Relaxed structures from a DFT study of Mn substituting for Ni at the (111) twin boundary in MnP-type NiSi

They can include metastable forms and reference structures, such as a clean host or a free molecule. Learned potentials proposed many of the starting structures, and made any amorphous part.

A periodic cell (MnNi119Si120, net moment 2.8 μB), relaxed in r2SCAN with the first 42 atoms held:
240
Lattice="10.3848 6.2326 0 -7.9396 6.2326 0 0 0 25.4229" pbc="T T T"
Ni 0.103 1.314 0
Ni -0.793 5.013 0
Ni 5.316 5.013 0
Ni -1.729 7.547 0
Ni 4.38 7.547 0
Ni 3.484 11.246 0
Si -4.029 7.242 1.133
Si 2.079 7.241 1.133
Si 8.188 7.241 1.133
Ni 2.18 2.553 1.3
Si -0.035 3.245 1.3
Si -2.482 4.264 1.333
Si 3.626 4.264 1.333
Ni 0.349 8.785 1.3
Ni 6.457 8.785 1.3
Si -1.867 9.478 1.3
Si 4.241 9.478 1.3
Si 1.794 10.497 1.333
Ni -4.705 5.041 1.553
Ni 1.403 5.041 1.553
Ni 7.512 5.041 1.553
Si -6.441 6.582 1.653
Si -0.333 6.581 1.653
Si 5.776 6.581 1.653
Si -6.441 6.582 23.769
Si -0.333 6.581 23.769
Si 5.776 6.581 23.769
Ni -4.705 5.041 23.87
Ni 1.403 5.041 23.87
Ni 7.512 5.041 23.87
Ni 2.18 2.553 24.123
Si -0.035 3.245 24.123
Si -2.482 4.264 24.09
Si 3.626 4.264 24.09
Ni 0.349 8.785 24.123
Ni 6.457 8.785 24.123
Si -1.867 9.478 24.123
Si 4.241 9.478 24.123
Si 1.794 10.497 24.09
Si -4.029 7.242 24.29
Si 2.079 7.241 24.29
Si 8.188 7.241 24.29
Ni -2.555 6.247 2.486
Ni 3.553 6.247 2.485
Ni 9.662 6.247 2.485
Ni -1.697 2.527 2.757
Ni -3.528 8.76 2.757
Ni 2.58 8.759 2.756
Si 2.137 2.176 3.502
Si 0.305 8.409 3.502
Si 6.415 8.409 3.504
Ni 0.424 3.696 3.671
Ni -1.406 9.929 3.672
Ni 4.703 9.928 3.67
Si -4.29 5.48 3.809
Si 1.818 5.48 3.808
Si 7.927 5.482 3.809
Si -1.826 4.498 3.888
Si 4.283 4.499 3.887
Si 2.451 10.73 3.887
Ni -6.522 6.242 4
Ni -0.414 6.243 4
Ni 5.695 6.242 4
Si -0.304 1.535 4.247
Si -2.136 7.768 4.249
Si 3.973 7.768 4.246
Ni -4.391 7.48 4.989
Ni 1.717 7.479 4.987
Ni 7.825 7.479 4.992
Ni -3.541 3.74 5.243
Ni 2.566 3.74 5.239
Ni 0.734 9.973 5.24
Si 0.307 3.433 5.956
Si -1.524 9.669 5.959
Si 4.583 9.666 5.955
Ni -1.4 4.964 6.174
Ni 4.708 4.964 6.173
Ni 2.876 11.196 6.172
Si -6.113 6.727 6.313
Si -0.007 6.732 6.312
Si 6.101 6.73 6.315
Si -3.654 5.732 6.392
Si 2.452 5.731 6.388
Si 8.56 5.73 6.396
Ni -0.428 1.264 6.535
Ni -2.262 7.499 6.539
Ni 3.846 7.498 6.534
Si 3.971 2.796 6.748
Si 2.138 9.026 6.749
Si -2.135 2.794 6.754
Ni 1.714 2.486 7.462
Ni -0.121 8.722 7.467
Ni 5.991 8.722 7.464
Ni -5.375 4.978 7.715
Ni 0.728 4.982 7.715
Ni 6.837 4.983 7.723
Si -1.522 4.69 8.463
Si 4.579 4.689 8.462
Si 2.756 10.924 8.46
Ni -3.245 6.214 8.709
Ni 2.856 6.221 8.694
Ni 8.976 6.217 8.709
Si 0 1.732 8.821
Si -1.838 7.968 8.827
Si 4.28 7.953 8.819
Si -5.479 6.975 8.894
Si 0.625 6.983 8.894
Si 6.742 6.983 8.896
Ni -2.249 2.53 9.042
Ni 3.855 2.525 9.032
Ni 2.023 8.764 9.034
Si -3.965 4.046 9.205
Si 2.145 4.05 9.197
Si 0.307 10.281 9.205
Ni 4.147 9.926 9.947
Ni -0.119 3.706 9.954
Ni 5.962 3.701 9.971
Ni -7.21 6.217 10.226
Ni -1.104 6.213 10.221
Ni 5.014 6.21 10.216
Si 2.769 5.915 11.024
Si -3.326 5.859 11.051
Si 8.899 5.884 11.055
Ni -5.067 7.401 11.148
Ni 1.036 7.431 11.151
Ni 7.159 7.424 11.162
Si 0.669 1.976 11.377
Si 4.319 2.925 11.419
Si -1.785 2.984 11.41
Ni -4.012 3.661 11.409
Ni 2.113 3.698 11.413
Si -1.175 8.195 11.382
Si 4.918 8.185 11.386
Si 2.484 9.233 11.404
Ni 0.276 9.909 11.408
Si -5.742 5.206 11.578
Si 0.37 5.229 11.579
Si 6.52 5.232 11.564
Ni -1.019 1.22 12.711
Ni -1.928 4.904 12.71
Mn 4.226 4.966 12.711
Ni -2.849 7.397 12.711
Ni 3.199 7.476 12.711
Ni 2.353 11.161 12.71
Si -5.742 5.205 13.845
Si 0.371 5.229 13.844
Si 6.52 5.231 13.859
Si 0.669 1.974 14.046
Si 4.318 2.925 14.003
Si -1.786 2.984 14.012
Ni -4.012 3.659 14.014
Ni 2.112 3.697 14.01
Si -1.175 8.193 14.04
Si 4.919 8.183 14.036
Si 2.483 9.233 14.018
Ni 0.276 9.909 14.014
Ni -5.066 7.401 14.275
Ni 1.037 7.431 14.272
Ni 7.16 7.424 14.261
Si -3.326 5.859 14.372
Si 2.77 5.914 14.399
Si 8.899 5.884 14.367
Ni -7.21 6.216 15.198
Ni -1.104 6.212 15.203
Ni 5.014 6.21 15.208
Ni -0.119 3.705 15.468
Ni 5.964 3.7 15.452
Ni 4.148 9.925 15.475
Si -3.965 4.046 16.217
Si 2.145 4.05 16.225
Si 0.308 10.28 16.217
Ni -2.249 2.53 16.38
Ni 3.855 2.525 16.389
Ni 2.023 8.764 16.388
Si -5.479 6.975 16.529
Si 0.626 6.982 16.529
Si 6.743 6.983 16.526
Si 0 1.731 16.602
Si -1.838 7.966 16.597
Si 4.28 7.953 16.604
Ni -3.245 6.213 16.714
Ni 2.855 6.221 16.729
Ni 8.976 6.216 16.713
Si -1.522 4.689 16.96
Si 4.579 4.688 16.96
Si 2.757 10.923 16.962
Ni -5.374 4.978 17.708
Ni 0.729 4.982 17.708
Ni 6.838 4.983 17.699
Ni 1.714 2.485 17.961
Ni -0.121 8.722 17.956
Ni 5.991 8.721 17.959
Si -2.135 2.794 18.668
Si 3.971 2.796 18.675
Si 2.139 9.026 18.673
Ni -0.428 1.263 18.888
Ni -2.262 7.498 18.884
Ni 3.846 7.497 18.889
Si -3.654 5.732 19.03
Si 2.453 5.731 19.034
Si 8.561 5.73 19.027
Si -6.113 6.726 19.11
Si -0.008 6.732 19.11
Si 6.101 6.73 19.107
Ni -1.4 4.964 19.249
Ni 4.709 4.964 19.25
Ni 2.876 11.196 19.25
Si 0.307 3.433 19.467
Si -1.524 9.668 19.464
Si 4.583 9.665 19.468
Ni -3.541 3.74 20.179
Ni 2.566 3.74 20.183
Ni 0.734 9.973 20.182
Ni -4.392 7.479 20.434
Ni 1.717 7.478 20.436
Ni 7.825 7.479 20.43
Si -0.304 1.535 21.176
Si -2.136 7.769 21.174
Si 3.973 7.768 21.177
Ni -6.522 6.242 21.423
Ni -0.414 6.243 21.422
Ni 5.696 6.242 21.422
Si -1.825 4.498 21.535
Si 4.284 4.499 21.535
Si 2.452 10.73 21.536
Si -4.289 5.48 21.614
Si 1.818 5.48 21.616
Si 7.927 5.481 21.614
Ni 0.425 3.695 21.753
Ni -1.406 9.928 21.752
Ni 4.703 9.928 21.754
Si 2.136 2.176 21.921
Si 0.305 8.409 21.921
Si 6.415 8.409 21.919
Ni -1.698 2.527 22.666
Ni -3.528 8.76 22.666
Ni 2.58 8.759 22.667
Ni -2.554 6.247 22.936
Ni 3.553 6.247 22.937
Ni 9.662 6.247 22.937

A periodic cell (MnNi119Si120, net moment 1.7 μB), relaxed in r2SCAN with the first 42 atoms held:
240
Lattice="10.3848 6.2326 0 -7.9396 6.2326 0 0 0 25.4229" pbc="T T T"
Ni 0.103 1.314 0
Ni -0.793 5.013 0
Ni 5.316 5.013 0
Ni -1.729 7.547 0
Ni 4.38 7.547 0
Ni 3.484 11.246 0
Si -4.029 7.242 1.133
Si 2.079 7.241 1.133
Si 8.188 7.241 1.133
Ni 2.18 2.553 1.3
Si -0.035 3.245 1.3
Si -2.482 4.264 1.333
Si 3.626 4.264 1.333
Ni 0.349 8.785 1.3
Ni 6.457 8.785 1.3
Si -1.867 9.478 1.3
Si 4.241 9.478 1.3
Si 1.794 10.497 1.333
Ni -4.705 5.041 1.553
Ni 1.403 5.041 1.553
Ni 7.512 5.041 1.553
Si -6.441 6.582 1.653
Si -0.333 6.581 1.653
Si 5.776 6.581 1.653
Si -6.441 6.582 23.769
Si -0.333 6.581 23.769
Si 5.776 6.581 23.769
Ni -4.705 5.041 23.87
Ni 1.403 5.041 23.87
Ni 7.512 5.041 23.87
Ni 2.18 2.553 24.123
Si -0.035 3.245 24.123
Si -2.482 4.264 24.09
Si 3.626 4.264 24.09
Ni 0.349 8.785 24.123
Ni 6.457 8.785 24.123
Si -1.867 9.478 24.123
Si 4.241 9.478 24.123
Si 1.794 10.497 24.09
Si -4.029 7.242 24.29
Si 2.079 7.241 24.29
Si 8.188 7.241 24.29
Ni -2.556 6.248 2.488
Ni 3.552 6.247 2.485
Ni 9.66 6.247 2.487
Ni -1.699 2.529 2.758
Ni -3.529 8.76 2.757
Ni 2.578 8.76 2.758
Si 2.134 2.179 3.504
Si 0.302 8.41 3.505
Si 6.409 8.41 3.502
Ni 0.423 3.699 3.676
Ni -1.409 9.93 3.672
Ni 4.698 9.93 3.673
Si -4.294 5.483 3.811
Si 1.815 5.485 3.811
Si 7.923 5.482 3.809
Si -1.827 4.502 3.889
Si 4.279 4.499 3.887
Si 2.448 10.731 3.89
Ni -6.527 6.245 3.999
Ni -0.417 6.248 4.005
Ni 5.692 6.244 4
Si 3.968 7.768 4.25
Si -0.306 1.539 4.25
Si -2.14 7.769 4.254
Ni -4.395 7.482 4.991
Ni 1.71 7.48 4.995
Ni 7.821 7.482 4.989
Ni -3.549 3.742 5.238
Ni 2.559 3.744 5.242
Ni 0.728 9.975 5.242
Si 0.305 3.442 5.965
Si -1.53 9.67 5.96
Si 4.578 9.668 5.959
Ni -1.404 4.97 6.17
Ni 4.701 4.965 6.172
Ni 2.874 11.199 6.175
Si -6.122 6.737 6.315
Si -0.01 6.737 6.33
Si 6.095 6.731 6.312
Si -3.659 5.735 6.393
Si 2.44 5.732 6.403
Si 8.555 5.733 6.391
Ni -0.437 1.268 6.535
Ni -2.266 7.507 6.548
Ni 3.839 7.497 6.535
Si -2.141 2.804 6.75
Si 3.962 2.797 6.749
Si 2.127 9.025 6.757
Ni 1.707 2.494 7.476
Ni -0.134 8.73 7.478
Ni 5.983 8.72 7.462
Ni -5.378 4.986 7.723
Ni 0.722 4.991 7.742
Ni 6.834 4.988 7.715
Si -1.526 4.687 8.456
Si 4.576 4.697 8.458
Si 2.747 10.92 8.46
Ni -3.28 6.192 8.7
Ni 2.853 6.218 8.713
Ni 8.965 6.215 8.701
Si -0.001 1.713 8.822
Si 4.262 7.964 8.818
Si -5.484 6.983 8.911
Si 0.599 6.98 8.943
Si 6.735 6.982 8.896
Si -1.821 7.915 8.869
Ni -2.258 2.527 9.03
Ni 3.862 2.528 9.029
Ni 2.006 8.76 9.041
Si -3.978 4.032 9.208
Si 2.148 4.05 9.22
Si 0.306 10.289 9.207
Ni -0.114 3.673 9.944
Ni 5.979 3.717 9.934
Ni 4.134 9.93 9.954
Ni -7.22 6.201 10.224
Ni 5.006 6.219 10.217
Mn -1.162 6.154 10.296
Si -3.379 5.874 11.071
Si 2.8 5.873 11.06
Si 8.887 5.89 11.052
Ni -5.081 7.424 11.182
Ni 1.064 7.411 11.204
Ni 7.153 7.432 11.156
Si 0.649 1.963 11.369
Si -1.786 2.999 11.4
Si 4.327 2.979 11.4
Ni -4.018 3.668 11.416
Ni 2.116 3.67 11.429
Si -1.158 8.213 11.362
Si 4.923 8.193 11.373
Si 2.484 9.208 11.415
Ni 0.272 9.925 11.413
Si -5.753 5.211 11.58
Si 0.398 5.198 11.595
Si 6.478 5.228 11.568
Ni -1.035 1.217 12.707
Ni -1.952 4.897 12.723
Ni 4.194 4.908 12.714
Ni -2.841 7.436 12.693
Ni 3.245 7.44 12.716
Ni 2.344 11.141 12.708
Si -5.738 5.211 13.845
Si 6.486 5.206 13.837
Si 0.384 5.202 13.863
Si 0.658 1.951 14.044
Si -1.788 2.972 14.015
Si 4.333 2.966 13.997
Ni -4.002 3.672 14.008
Ni 2.117 3.656 14.027
Si -1.163 8.183 14.039
Si 4.938 8.191 14.041
Si 2.492 9.21 14.015
Ni 0.278 9.897 14.011
Ni -5.057 7.409 14.252
Ni 1.057 7.406 14.271
Ni 7.158 7.41 14.26
Si -3.322 5.877 14.364
Si 2.793 5.865 14.368
Si 8.895 5.874 14.361
Ni -7.208 6.203 15.201
Ni -1.096 6.204 15.206
Ni 5.012 6.205 15.194
Ni -0.124 3.688 15.477
Ni 5.987 3.69 15.464
Ni 4.157 9.927 15.471
Si -3.959 4.043 16.215
Si 2.148 4.048 16.222
Si 0.318 10.276 16.214
Ni -2.247 2.524 16.383
Ni 3.858 2.526 16.371
Ni 2.03 8.758 16.383
Si -5.472 6.974 16.516
Si 0.636 6.975 16.527
Si 6.744 6.973 16.519
Si 0.002 1.716 16.602
Si -1.831 7.955 16.599
Si 4.282 7.954 16.599
Ni -3.242 6.211 16.71
Ni 2.87 6.211 16.716
Ni 8.973 6.208 16.713
Si -1.52 4.683 16.963
Si 4.593 4.684 16.955
Si 2.759 10.916 16.961
Ni -5.371 4.976 17.702
Ni 0.736 4.977 17.707
Ni 6.846 4.975 17.702
Ni 1.716 2.481 17.954
Ni -0.115 8.716 17.955
Ni 5.995 8.714 17.954
Si -2.132 2.789 18.671
Si 3.974 2.788 18.663
Si 2.144 9.022 18.67
Ni -0.426 1.258 18.887
Ni -2.257 7.492 18.885
Ni 3.852 7.492 18.886
Si -3.65 5.727 19.027
Si 2.458 5.728 19.03
Si 8.566 5.726 19.028
Si -6.11 6.724 19.105
Si -0.003 6.726 19.108
Si 6.107 6.723 19.105
Ni -1.395 4.959 19.25
Ni 4.713 4.958 19.245
Ni 2.882 11.191 19.25
Si 0.312 3.427 19.466
Si -1.521 9.661 19.464
Si 4.59 9.661 19.464
Ni -3.538 3.737 20.181
Ni 2.571 3.736 20.177
Ni 0.739 9.969 20.18
Ni -4.389 7.476 20.43
Ni 1.72 7.476 20.432
Ni 7.827 7.475 20.431
Si -0.302 1.534 21.175
Si -2.134 7.766 21.174
Si 3.975 7.767 21.174
Ni -6.518 6.24 21.421
Ni -0.41 6.24 21.422
Ni 5.697 6.24 21.42
Si -1.822 4.497 21.535
Si 4.285 4.497 21.533
Si 2.454 10.73 21.535
Si -4.288 5.478 21.613
Si 1.821 5.477 21.613
Si 7.928 5.477 21.613
Ni 0.428 3.692 21.753
Ni -1.405 9.926 21.751
Ni 4.704 9.926 21.751
Si 2.14 2.174 21.919
Si 0.308 8.407 21.92
Si 6.416 8.406 21.92
Ni -1.696 2.526 22.666
Ni -3.528 8.759 22.665
Ni 2.581 8.758 22.666
Ni -2.554 6.246 22.935
Ni 3.554 6.246 22.936
Ni 9.663 6.246 22.936

A periodic cell (MnNi119Si120, net moment 1.5 μB), relaxed in r2SCAN with the first 42 atoms held:
240
Lattice="10.3848 6.2326 0 -7.9396 6.2326 0 0 0 25.4229" pbc="T T T"
Ni 0.103 1.314 0
Ni -0.793 5.013 0
Ni 5.316 5.013 0
Ni -1.729 7.547 0
Ni 4.38 7.547 0
Ni 3.484 11.246 0
Si -4.029 7.242 1.133
Si 2.079 7.241 1.133
Si 8.188 7.241 1.133
Ni 2.18 2.553 1.3
Si -0.035 3.245 1.3
Si -2.482 4.264 1.333
Si 3.626 4.264 1.333
Ni 0.349 8.785 1.3
Ni 6.457 8.785 1.3
Si -1.867 9.478 1.3
Si 4.241 9.478 1.3
Si 1.794 10.497 1.333
Ni -4.705 5.041 1.553
Ni 1.403 5.041 1.553
Ni 7.512 5.041 1.553
Si -6.441 6.582 1.653
Si -0.333 6.581 1.653
Si 5.776 6.581 1.653
Si -6.441 6.582 23.769
Si -0.333 6.581 23.769
Si 5.776 6.581 23.769
Ni -4.705 5.041 23.87
Ni 1.403 5.041 23.87
Ni 7.512 5.041 23.87
Ni 2.18 2.553 24.123
Si -0.035 3.245 24.123
Si -2.482 4.264 24.09
Si 3.626 4.264 24.09
Ni 0.349 8.785 24.123
Ni 6.457 8.785 24.123
Si -1.867 9.478 24.123
Si 4.241 9.478 24.123
Si 1.794 10.497 24.09
Si -4.029 7.242 24.29
Si 2.079 7.241 24.29
Si 8.188 7.241 24.29
Ni -2.554 6.248 2.483
Ni 3.552 6.246 2.488
Ni 9.661 6.247 2.487
Ni -1.698 2.528 2.757
Ni -3.529 8.759 2.756
Ni 2.58 8.761 2.756
Si 2.136 2.18 3.506
Si 0.3 8.412 3.501
Si 6.411 8.407 3.502
Ni 0.423 3.695 3.676
Ni -1.412 9.928 3.678
Ni 4.701 9.93 3.673
Si -4.293 5.484 3.807
Si 1.813 5.482 3.81
Si 7.924 5.477 3.809
Si -1.826 4.501 3.885
Si 4.276 4.495 3.892
Si 2.452 10.732 3.89
Ni -6.524 6.246 4.006
Ni -0.418 6.247 4.001
Ni 5.691 6.24 3.999
Si -0.307 1.535 4.249
Si 3.974 7.771 4.248
Si -2.142 7.767 4.252
Ni -4.397 7.479 4.992
Ni 1.719 7.486 4.98
Ni 7.822 7.475 4.987
Ni -3.546 3.741 5.233
Ni 0.736 9.969 5.241
Ni 2.556 3.741 5.251
Si 0.295 3.43 5.966
Si -1.522 9.661 5.965
Si 4.587 9.665 5.96
Ni -1.412 4.971 6.169
Ni 4.709 4.958 6.173
Ni 2.878 11.191 6.178
Si -6.121 6.74 6.332
Si 0.002 6.726 6.312
Si 6.104 6.723 6.315
Si -3.665 5.731 6.389
Si 2.46 5.743 6.381
Si 8.558 5.724 6.393
Ni -0.432 1.254 6.534
Ni -2.264 7.496 6.541
Ni 3.856 7.497 6.537
Si -2.136 2.795 6.737
Si 3.954 2.786 6.754
Si 2.138 9.018 6.752
Ni 1.683 2.492 7.51
Ni -0.12 8.709 7.473
Ni 5.999 8.72 7.468
Ni -5.379 4.978 7.721
Ni 0.755 4.991 7.685
Ni 6.84 4.978 7.726
Si -1.51 4.702 8.46
Si 4.583 4.684 8.46
Si 2.758 10.906 8.465
Ni -3.247 6.212 8.695
Ni 2.874 6.218 8.708
Ni 8.972 6.191 8.703
Si -0.02 1.694 8.848
Si -1.83 7.956 8.834
Si 4.282 7.957 8.823
Si 0.63 6.949 8.917
Si -5.478 6.969 8.919
Si 6.747 6.979 8.904
Ni -2.266 2.536 9.01
Ni 3.868 2.517 9.032
Ni 2.022 8.745 9.037
Si -3.967 4.051 9.21
Si 2.174 4.061 9.21
Si 0.313 10.266 9.21
Mn -0.079 3.729 9.922
Ni 5.981 3.706 9.95
Ni 4.15 9.92 9.956
Ni -7.214 6.175 10.24
Ni 5.015 6.208 10.218
Ni -1.119 6.239 10.251
Si -3.331 5.873 11.048
Si 2.787 5.894 11.058
Si 8.89 5.876 11.057
Ni -5.073 7.41 11.178
Ni 1.049 7.425 11.172
Ni 7.156 7.413 11.17
Si 0.638 1.983 11.343
Si -1.761 2.958 11.385
Si 4.318 2.97 11.401
Ni -3.996 3.664 11.416
Ni 2.12 3.695 11.436
Si -1.179 8.213 11.383
Si 4.938 8.188 11.377
Si 2.491 9.211 11.412
Ni 0.275 9.91 11.417
Si -5.728 5.201 11.582
Si 0.361 5.229 11.605
Si 6.48 5.215 11.579
Ni -1.025 1.19 12.719
Ni -1.931 4.899 12.691
Ni 4.17 4.902 12.702
Ni -2.859 7.441 12.709
Ni 3.25 7.446 12.718
Ni 2.348 11.137 12.711
Si -5.729 5.214 13.847
Si 6.479 5.209 13.843
Si 0.392 5.22 13.864
Si 0.672 1.96 14.019
Si -1.783 2.967 13.993
Si 4.328 2.977 14.01
Ni -3.996 3.67 14.012
Ni 2.12 3.67 14.034
Si -1.17 8.186 14.048
Si 4.94 8.194 14.044
Si 2.491 9.212 14.015
Ni 0.273 9.898 14.015
Ni -5.054 7.412 14.258
Ni 1.055 7.42 14.28
Ni 7.154 7.409 14.264
Si -3.312 5.871 14.359
Si 2.791 5.876 14.373
Si 8.89 5.867 14.371
Ni -7.209 6.212 15.191
Ni -1.096 6.208 15.207
Ni 5.009 6.21 15.199
Ni -0.127 3.692 15.465
Ni 5.985 3.694 15.472
Ni 4.153 9.931 15.471
Si -3.959 4.049 16.214
Si 2.146 4.053 16.227
Si 0.318 10.281 16.217
Ni -2.249 2.528 16.376
Ni 3.855 2.531 16.377
Ni 2.031 8.764 16.389
Si -5.475 6.977 16.516
Si 0.637 6.979 16.53
Si 6.745 6.975 16.522
Si 0.002 1.724 16.595
Si -1.834 7.958 16.604
Si 4.28 7.96 16.602
Ni -3.242 6.213 16.712
Ni 2.869 6.218 16.721
Ni 8.976 6.213 16.717
Si -1.518 4.685 16.959
Si 4.591 4.689 16.961
Si 2.76 10.923 16.96
Ni -5.371 4.98 17.702
Ni 0.735 4.98 17.71
Ni 6.845 4.978 17.706
Ni 1.715 2.483 17.955
Ni -0.116 8.719 17.957
Ni 5.995 8.717 17.953
Si -2.132 2.79 18.666
Si 3.974 2.792 18.667
Si 2.145 9.026 18.673
Ni -0.425 1.261 18.886
Ni -2.258 7.495 18.888
Ni 3.852 7.496 18.888
Si -3.65 5.729 19.027
Si 2.458 5.731 19.032
Si 8.567 5.729 19.029
Si -6.109 6.727 19.105
Si -0.004 6.729 19.111
Si 6.106 6.727 19.106
Ni -1.395 4.96 19.248
Ni 4.712 4.961 19.249
Ni 2.882 11.195 19.249
Si 0.31 3.429 19.466
Si -1.522 9.664 19.467
Si 4.59 9.664 19.465
Ni -3.537 3.738 20.179
Ni 2.57 3.739 20.18
Ni 0.738 9.972 20.182
Ni -4.389 7.477 20.431
Ni 1.719 7.478 20.434
Ni 7.828 7.477 20.431
Si -0.302 1.535 21.175
Si -2.134 7.768 21.175
Si 3.975 7.769 21.175
Ni -6.519 6.242 21.421
Ni -0.411 6.242 21.422
Ni 5.697 6.242 21.421
Si -1.823 4.498 21.535
Si 4.285 4.498 21.535
Si 2.455 10.731 21.535
Si -4.287 5.478 21.612
Si 1.82 5.479 21.614
Si 7.928 5.479 21.613
Ni 0.427 3.694 21.752
Ni -1.404 9.927 21.753
Ni 4.705 9.927 21.752
Si 2.139 2.175 21.919
Si 0.307 8.408 21.92
Si 6.417 8.408 21.919
Ni -1.696 2.526 22.666
Ni -3.528 8.759 22.666
Ni 2.581 8.759 22.666
Ni -2.554 6.247 22.936
Ni 3.555 6.247 22.936
Ni 9.663 6.247 22.936
